DFT results

Compound  Space group  System  Method  Remark  Result
α-Al2O3  -  substitutional zinc on the aluminum site next to an aluminum vacancy, charge -2, spin 1, about C1 symmetry, nucleus: O with 2 Al at 1.85 to 1.90 Å and 1 Zn at 2.12 Å, 3.25 Å from the atom with the most spin  r2SCAN on HSE06 geometries  in a test radical the isotropic part was over 25% off the all-electron value  ¹⁷O Fermi contact term -44.2 MHz; ¹⁷O anisotropic HFCC A_aniso (A∥ = A_iso + 2A_aniso) -53.2 MHz
reaction SiH2I2* → SiH2I* + I* on Ni-terminated δ-Ni2Si(100) (axes b < a < c) precovered with 5.7 I per nm²  -  supercell area of 1.05 nm²  rev-vdW-DF2  this method missed its lab check on clean surfaces' barriers; a lower path, on which other bonds change too, may exist  apparent activation barrier, referenced to the gas-phase reactant -0.25 eV; change in transition-state energy from the clean surface, with both energies relative to the gas 2.09 eV
HfO2  #29  substitutional aluminum on the hafnium site next to an oxygen vacancy, charge +2, spin 1/2, on the O site with 4 Hf at a mean 2.18 Å, about C1 symmetry, nucleus: O with 3 Hf at 2.05 to 2.25 Å, 2.62 Å from the atom with the most spin  HSE  the electron may be partly the host's own  ¹⁷O Fermi contact term -15.2 MHz; ¹⁷O anisotropic HFCC A_aniso (A∥ = A_iso + 2A_aniso) -10.7 MHz; electric quadrupole interaction constant eQV_zz/h of O-17 1.78 MHz; EFG asymmetry (Vxx − Vyy)/Vzz 0.56; atomic spin population (Voronoi partitioning) 0.061 electrons; local s-channel spin population (PAW-sphere projection) 0.002 electrons
amorphous 4:2:3 indium-gallium-zinc oxide  -  O atom (bonded to 1 In, 2 Ga and 1 Zn; 3.00 Å from the defect) at an O vacancy holding one H (charge -1; as H on metal; the missing O was bonded to 2 In and 1 Ga; nearest metals In at 1.8 Å, In at 1.8 Å, Ga at 2.1 Å, In at 3.1 Å and Ga at 3.2 Å)  HSE06 on r2SCAN geometries  such values missed their lab check; a learned potential made the glass; it may ionize in a larger cell; metals trap two of the electrons, and in HSE06 such forms are almost never as stable as charge +1  NQCC C_Q for ¹⁷O -3.68 MHz
surface dissociation step Hf(NH2)F2* + * → Hf(NH2)F* + F* on Hf/N-terminated HfN(100)  -  -  harmonic transition-state theory on optB88-vdW//rev-vdW-DF2  the same calculation in rev-vdW-DF2 missed its lab check on barriers  log10(kf/s⁻¹) at 200 °C 3.1; log10(kf/s⁻¹) at 300 °C 4.7; log10(kf/s⁻¹) at 400 °C 5.8; common logarithm of the rate constant of the back reaction in s⁻¹ per site, at 300 °C and unit coverages 5.8
a-InGaO (In:Ga = 1:2)  -  O atom (bonded to 1 In and 2 Ga; 3.88 Å from the defect) at interstitial H (charge +1; as a hydroxyl; nearest metals Ga at 2.4 Å, In at 2.8 Å, Ga at 2.8 Å, In at 3.0 Å and Ga at 3.1 Å)  LAK on r2SCAN geometries  such values missed their lab check; a learned potential made the glass  NQCC C_Q for ¹⁷O 5.67 MHz
a-GaZnO (Ga:Zn = 1:5)  -  O atom (bonded to 1 Ga and 2 Zn; 2.87 Å from the defect) at an O vacancy with one H 2.3 Å away (charge -1; as H on metal; the missing O was bonded to 1 Ga and 3 Zn; the metals nearest to the vacant site are Zn at 1.3 Å, Ga at 1.5 Å, Zn at 2.0 Å, Zn at 2.4 Å and Zn at 3.5 Å)  LAK on r2SCAN geometries  such values missed their lab check; a learned potential made the glass; metals trap two of the electrons, and in HSE06 such forms are almost never as stable as charge +1  NQCC C_Q for ¹⁷O 2.96 MHz
ordered Hf0.5Zr0.5O2  #7  substitutional strontium on the hafnium site next to substitutional yttrium on the zirconium site, polar orthorhombic phase, Hf and Zr in alternate (001) planes, charge -1, atom: Sr with 8 O at 2.34 to 2.92 Å, part of the defect  r2SCAN ΔSCF  such values missed their lab check, which had only other elements  ΔEB(Sr 3d) relative to Sr_Hf (q = -2) 1.21 eV; initial-state Sr 3d binding-energy shift with respect to the Sr_Hf defect with charge -2 1.19 eV; final-state relaxation contribution to the Sr 3d BE shift (reference: Sr on the Hf sublattice at charge -2) 0.02 eV
CH3 adsorbed on Ru(10-15) precovered with 2,4-dimethylpentadienyl at 1.2 per nm²  -  1.69 nm² cell, dmpd: 2,4-dimethylpentadienyl  RPBE//rev-vdW-DF2  the same calculation in rev-vdW-DF2 missed its lab check on clean surfaces  Ead (negative = bound) -2.04 eV
Al3Hf  #139  free-standing 0.79 nm diameter [110] nanowire, D0₂₂ phase, 16 atoms per 1D unit cell, Al12Hf4  r²SCAN  this method missed its lab check on elements' work functions; magnetic here, unlike the bulk, perhaps spuriously  work function Φ 3.90 eV
initially adsorbate-free monoclinic ZrO2(001) (restructured, HF uptake of 5.6 molecules nm⁻²)  -  reaction HF(g) → HF(surface, split or whole), 1.07 nm² supercell  r2SCAN+rVV10  not checked against measurements; a rebuilt layer, which a real surface needn't reach  coverage-averaged reaction energy, 0 → this coverage -2.16 eV; average ΔE of reaction over the coverage range from 2.8 per nm² to the present coverage -1.86 eV
surface reaction MoO2F2_ads → MoO2F_ads + F_ads on Mo(110) with 14.3 × 10¹⁴ cm⁻² of preadsorbed Zn  -  supercell area of 1.12 nm²  rev-vdW-DF2  -  transition-state Mo–F bond length for the bond being broken 3.14 Å; magnitude of the imaginary frequency at the transition state in the rigid-slab approximation 59 1/cm; net Bader charge of the adsorbate at the transition state -1.29 e; zero-point vibrational energy correction to the forward reaction barrier -0.04 eV
diamond cubic Si  -  substitutional chlorine, net charge: +2, unpaired electrons: 1, free-carrier scattering omitted  r2SCAN + T-matrix and Boltzmann transport  this method missed its lab check on dopants that give free carriers; leaves out scattering by the defect's spin or reorientation; rough, as an atom is too loosely held to be harmonic; its structure depends on the supercell's size  κph (T = 300 K, n_def = 1 × 10¹⁷ cm⁻³) 162 W/(m K); κph (T = 300 K, n_def = 1 × 10¹⁸ cm⁻³) 152 W/(m K); κph (T = 300 K, n_def = 1 × 10¹⁹ cm⁻³) 111 W/(m K); kph (300 K, defect conc. 1e20 cm⁻³) 44.8 W/(m K)
vacuum-separated HfO2 (001) slab containing 6 cation planes and constructed from the non-centrosymmetric orthorhombic structure (space group Pca2_1)  -  polarization along c, 1×2 surface cell, positive and negative polar surfaces bearing 2 OH⁻ and 2 H⁺ respectively, In-doped (2 on Hf sites, with 1 O vacancy, per 52 Å² cell), dopants in the surface cation layer on the positive side  r2SCAN+rVV10  not checked against measurements; includes a lasting rearrangement of the host  mean change on doping in the bond vectors of cation layer 1, counted from the polarization's positive face 0.72 Å; mean change on doping in the bond vectors of cation layer 2, counted from the polarization's positive face 0.19 Å; mean change on doping in the bond vectors of cation layer 3, counted from the polarization's positive face 0.06 Å; mean change on doping in the bond vectors of cation layer 4, counted from the polarization's positive face 0.03 Å; mean change on doping in the bond vectors of cation layer 5, counted from the polarization's positive face 0.01 Å; mean change on doping in the bond vectors of cation layer 6, counted from the polarization's positive face 0.01 Å
amorphous 3:2:1 indium-gallium-zinc oxide  -  In atom (bonded to 6 O at 2.10 to 2.22 Å), non-defective cell, melt-quench realization 7  LAK on r2SCAN geometries  such values missed their lab check, which had only other elements; a learned potential made the glass; the sign means little, as η is near 1  C_Q (e²qQ/h) of ¹¹⁵In -127 MHz
near-interface Ge vacancy in SiO2/Si0.5Ge0.5(001) (Si0.5Ge0.5 pseudomorphic to Si)  -  depth in Si0.5Ge0.5 = 2.1 Å relative to interface 1, first-shell neighbours 2×Ge, 2×Si  HISS  one site in one model; the defect moves or rebonds away from this site; includes a wider rearrangement of the stack; the carrier is trapped on other atoms nearby; its rebonding leaves an atom further out short of a bond; the same calculation in HSE06 missed its lab check  ε(0/-1) − E_VBM, Si0.5Ge0.5 0.64 eV